At the DFT-LDA level, SnGe$_3$C$_2$ (No. 156) (at 7.5 GPa) (remark: without LO-TO splitting) shows a top zone-centre optical mode of 690 cm⁻¹.

At the HSE06 hybrid DFT level, TiAgF$_6$ (No. 2) (+1.5% biaxial strain in the (001) plane) (remark: without LO-TO splitting) shows a top zone-centre optical mode of 659 cm⁻¹.

According to r2SCAN meta-GGA, ZnHgO$_2$ (No. 15) (remark: without LO-TO splitting) has a top zone-centre optical mode of 615 cm⁻¹.

At the PET-OMat-S (machine-learned potential) level, Hg$_4$Se$_3$Te (No. 25) (remark: without LO-TO splitting) shows a top zone-centre optical mode of 155 cm⁻¹.

At the DFT (PBEsol) level, CaZr2Ir2 (I4/mmm) (-1.5% biaxial strain in the (001) plane) (remark: without LO-TO splitting) shows a top zone-centre optical mode of 248 cm⁻¹.

At the DFT-LDA level, HfNi$_2$Si$_2$ (No. 139) (remark: without LO-TO splitting) shows a top zone-centre optical mode of 543 cm⁻¹.

At the PET-OMat-S (machine-learned potential) level, Ti$_2$Pt$_2$GeSi (No. 160) (remark: without LO-TO splitting) shows a top zone-centre optical mode of 331 cm⁻¹.

According to SOGGA, InGa$_2$AlAs$_4$ (No. 25) (+2.4% biaxial strain in the (100) plane, other dimensions held) (remark: without LO-TO splitting) has a top zone-centre optical mode of 351 cm⁻¹.

At the DFT (PBEsol) level, GaAlAsSb (No. 156) (remark: without LO-TO splitting) shows a top zone-centre optical mode of 323 cm⁻¹.

According to DFT (PBEsol), InGaSb2 (P-4m2) (remark: without LO-TO splitting) has a top zone-centre optical mode of 209 cm⁻¹.

At the DFT (PBEsol) level, BaSrZn$_4$In$_2$Ga$_2$ (No. 38) (remark: without LO-TO splitting) shows a top zone-centre optical mode of 191 cm⁻¹.

According to MACE-MPA-0 (machine-learned potential), Zn4BiTeSBr (I-4m2) (remark: without LO-TO splitting) has a top zone-centre optical mode of 243 cm⁻¹.

According to r2SCAN meta-GGA, Na$_2$PbGeCl$_6$ (No. 146) (remark: without LO-TO splitting) has a top zone-centre optical mode of 267 cm⁻¹.

At the DFT (PBEsol) level, Y2Ir2Cu (Immm) (remark: without LO-TO splitting) shows a top zone-centre optical mode of 221 cm⁻¹.

According to MACE-MPA-0 (machine-learned potential), Y$_2$Cu$_3$In (No. 8) (remark: without LO-TO splitting) has a top zone-centre optical mode of 184 cm⁻¹.

At the HSE06 hybrid DFT level, Ta2GaC MAX phase (P63/mmc) (-1.2% biaxial strain in the (0001) plane) (remark: without LO-TO splitting) shows a top zone-centre optical mode of 705 cm⁻¹.

According to PET-MAD-S 1.6 (machine-learned potential), Nb$_2$GaP (No. 166) (remark: without LO-TO splitting) has a top zone-centre optical mode of 407 cm⁻¹.

At the DFT (PBEsol) level, ZrNi$_2$B$_2$ (No. 139) (remark: without LO-TO splitting) shows a top zone-centre optical mode of 671 cm⁻¹.

At the SevenNet-l3i5 (machine-learned potential) level, RuAgBi$_2$O$_6$ (No. 146) (remark: without LO-TO splitting) shows a top zone-centre optical mode of 532 cm⁻¹.

At the AM05 level, Mg$_2$SiGeBi$_4$ (No. 82) (remark: without LO-TO splitting) shows a top zone-centre optical mode of 294 cm⁻¹.

According to r2SCAN meta-GGA, Cu$_3$Mn (No. 166) (remark: not the ground state; without LO-TO splitting) has a top zone-centre optical mode of 269 cm⁻¹.

According to DFT (PBEsol), ScZrRuCo (P4mm) (remark: without LO-TO splitting) has a top zone-centre optical mode of 308 cm⁻¹.

According to r2SCAN meta-GGA, CsMgI3 (P63/mmc) (remark: without LO-TO splitting) has a top zone-centre optical mode of 267 cm⁻¹.

At the r2SCAN meta-GGA level, Sn$_2$GePb$_5$ (No. 35) (+3% biaxial strain in the (001) plane) (remark: without LO-TO splitting) shows a top zone-centre optical mode of 179 cm⁻¹.

At the PET-MAD-S 1.6 (machine-learned potential) level, PbZrF$_6$ (lead hexafluorozirconate) (No. 225) (remark: without LO-TO splitting) shows a top zone-centre optical mode of 606 cm⁻¹.

At the PET-MAD-S 1.6 (machine-learned potential) level, Cu3Au-type Pt$_3$Cd (on the lattice of Pt3In) (remark: without LO-TO splitting) shows a top zone-centre optical mode of 182 cm⁻¹.

At the PET-OMat-S (machine-learned potential) level, TiRh$_4$Al$_3$ (No. 123) (remark: without LO-TO splitting) shows a top zone-centre optical mode of 369 cm⁻¹.

According to CHGNet 0.3.0 (machine-learned potential), Fe$_2$Al$_3$Ga (No. 5) (+1% biaxial strain in the (001) plane, other dimensions held) (remark: without LO-TO splitting) has a top zone-centre optical mode of 368 cm⁻¹.

At the HISS level, rutile titanium(IV) oxide (remark: without LO-TO splitting) shows a top zone-centre optical mode of 858 cm⁻¹. As measured, it has a highest zone-centre phonon of 826 cm⁻¹ (rutile, B2g, highest Raman-active mode).

According to r2SCAN meta-GGA, BaSiO3 (R-3m) (-1.5% uniaxial strain along [1-100]) (remark: without LO-TO splitting) has a top zone-centre optical mode of 806 cm⁻¹.

At the r²SCAN+D3(BJ) level, HgPtCl$_6$ (No. 12) (+1.5% uniaxial strain along [001]) (remark: without LO-TO splitting) shows a top zone-centre optical mode of 336 cm⁻¹.

At the PET-MAD-S 1.6 (machine-learned potential) level, Ta$_4$Rh$_4$Ga$_2$BiSb (No. 82) (remark: without LO-TO splitting) shows a top zone-centre optical mode of 247 cm⁻¹.